tetragonal BaTiO3, Li at an interstitial site by DD-RSH-CAM (remark: the perfect host is probably unstable at 0 K) → distance from the Li atom to its nearest neighbour, O (charge +1) 1.91 Å, distance from the Li atom to its nearest neighbour, O (charge 0) 1.89 Å